Computed values

TiWCN (R3m) / LAK / computed band-gap energy 0.00 eV
MoRuIrO6 (P3m1), (0001) plane strained biaxially by -3.6%, remaining dimensions unchanged / HSE / computed band-gap energy 0.00 eV
Sr3Cu2Fe2O5S2 (I4/mmm), (001) biaxial strain, ε = -2% / GGA-PBEsol / computed band-gap energy 0.00 eV
VAgCd2 (P4/mmm) / LAK / computed band-gap energy 0.00 eV
ZnCd3SeTe3 (R3m) / HSE / computed band-gap energy 0.99 eV
CsInCdCl6 (P312) / MS1 / computed band-gap energy 4.26 eV
TaIrCo4 (F-43m), (001) biaxial strain, ε = +1.5% / LDA / computed band-gap energy 0.00 eV
CaNiN (P4/mmm), -0.8% uniaxial strain along [001] / GGA-PBEsol / computed band-gap energy 0.00 eV
Au2CuGa (P4/mmm), in the unit cell of Pt2CuGa / r²SCAN / computed band-gap energy 0.00 eV
SrBiO3 (P2_1/c), +0.75% shear, axes [100] and [010] / r²SCAN / computed band-gap energy 0.68 eV
IrGa4Al (I4/mcm), (001) biaxial strain, ε = -3.6% / GGA-PBEsol / computed band-gap energy 0.00 eV
Co3Ni (P-6m2), under 4 GPa pressure / GGA-PBEsol / computed band-gap energy 0.00 eV